Calculated properties

With ωB97M-V//r²SCAN+rVV10, we obtain for Si3H8 adsorbed on amorphous Al2O3 with 7.2 OH per nm² (1.11 nm² cell) (remark: not checked against measurements; includes a surface proton's move; one patch of a glass that a learned potential made; the slab has a lower form) a molecular adsorption energy (negative if bound) of -0.94 eV.

With rev-vdW-DF2//r²SCAN+rVV10, we obtain for MoO2Cl2 adsorbed on a full inhibitor layer of 2,2,6,6-tetramethyl-3,5-heptanedione (enol) (bound by Hthd + OH* → C11H19O2* + H2O; 1.4 per nm²), less one molecule per cell, on a-SiO2 slab with 4.1 surface OH per nm² (1.45 nm² cell) (remark: not checked against measurements; one patch of a glass that a learned potential made; the slab has a lower form) a molecular adsorption energy (negative if bound) of -0.78 eV.

Calculations on bis(ethylcyclopentadienyl)ruthenium adsorbed on a full inhibitor layer of butanethiol (bound by BuSH → C4H9S* + ½ H2; 5.7 per nm²) on bare (0001) face of ruthenium (1.57 nm² cell) with optB88-vdW//r²SCAN+rVV10 (remark: not checked against measurements) yield a molecular adsorption energy (negative if bound) of -0.75 eV.

With optB88-vdW//r²SCAN+rVV10, we obtain for tricarbonyl(cycloheptatriene)molybdenum adsorbed on a full inhibitor layer of acetylacetone (enol) (bound by Hacac → C5H7O2* + ½ H2; 3.3 per nm²) on bare (110) face of molybdenum (1.54 nm² cell) (remark: not checked against measurements) a molecular adsorption energy (negative if bound) of -0.81 eV.